Calculated properties

Task: estimate the HSE06 hybrid DFT result for CaZr2TeO8 (Cmmm) (+1.5% biaxial strain in the (001) plane).
Answer: maximum first-shell bond length around tellurium 1.978 Å and strain along the (001) plane normal -0.911 %